Calculated properties

GFN1-xTB (tight binding) predicts that orthorhombic W<sub>3</sub>MoS<sub>8</sub> [Pmm2] (under biaxial strain of +1.6% in the (010) plane) has a direction-averaged hole mass m<sub>h</sub> (harmonic mean) of 0.785 m_0, an E(ε) − E(0) of 5.997 meV atom⁻¹ and a half-trace of the in-plane stress tensor (compression negative) of 3.412 GPa.

GLLB-SC predicts that monoclinic Ge<sub>4</sub>S<sub>2</sub>SeTe [Pm] (under biaxial strain of +3% in the (001) plane) has a direction-averaged hole mass m<sub>h</sub> (harmonic mean) of 1.675 m_0.

GLLB-SC gives monoclinic Ge<sub>3</sub>Si<sub>3</sub>N<sub>8</sub> [Cc] (under biaxial strain of +3% in the (001) plane) (remark: doubtful) a direction-averaged hole mass m<sub>h</sub> (harmonic mean) of 1.296 m_0.

PW91 gives LaScO3 [P21/m] (on the lattice of LaYO3) (remark: doubtful) a direction-averaged hole mass m<sub>h</sub> (harmonic mean) of 2.148 m_0.

PBE+D3(BJ) predicts that orthorhombic Sb<sub>2</sub>SSeI<sub>2</sub> [Pmn2<sub>1</sub>] (-3% equibiaxial strain in (001), other strain components zero) has a direction-averaged hole mass m<sub>h</sub> (harmonic mean) of 0.884 m_0, an E(ε) − E(0) of 11.42 meV atom⁻¹ and a half-trace of the in-plane stress tensor (compression negative) of -2.207 GPa.

PBE+D3(BJ) gives trigonal In<sub>4</sub>Te<sub>2</sub>SeS [P3m1] (under biaxial strain of -1.5% in the (0001) plane) (remark: doubtful) a direction-averaged hole mass m<sub>h</sub> (harmonic mean) of 0.221 m_0.

When Si (Fd-3m) at ambient pressure is measured, the hole mass is 0.49 m_e (300 K). DFT-PBE gives open-framework elemental silicon (Si24) [Cmcm] (8 GPa) a direction-averaged hole mass m<sub>h</sub> (harmonic mean) of 0.300 m_0.

rSCAN predicts that rhombohedral magnesium silicon nitride [R3m] (under biaxial strain of +3% in the (0001) plane) (remark: doubtful) has a direction-averaged hole mass m<sub>h</sub> (harmonic mean) of 0.948 m_0.